Simulation summary

C13H17N3OS (P-1) was studied in r2SCAN+rVV10, where its main component V_zz of the EFG tensor at O equals -18.6 ×10²¹ V/m², its EFG asymmetry parameter η at the O site equals 0.87, its magnitude of C_Q(O) equals 11.5 MHz, its highest-frequency O NQR line equals 3.11 MHz, its main component V_zz of the EFG tensor at S equals -23.2 ×10²¹ V/m² and its EFG asymmetry parameter η at the S site equals 0.80.